{"compound": "tetragonal LiPa₃O₈(112) slab", "space_group": "I4/mmm", "method": "r²SCAN", "IP [eV]": 7.0}
{"compound": "Ca₃Lu₂Ge₃O₁₂ garnet(110) slab", "method": "r²SCAN", "IP [eV]": 5.5}
{"compound": "cubic Sn₁₂Ge₄Si(111) slab", "space_group": "Fd3̄m", "method": "r²SCAN", "IP [eV]": 4.7}
{"compound": "MgSb2O6", "space_group": "P42/mnm", "system": "(101) surface", "method": "r²SCAN", "IP [eV]": 7.6}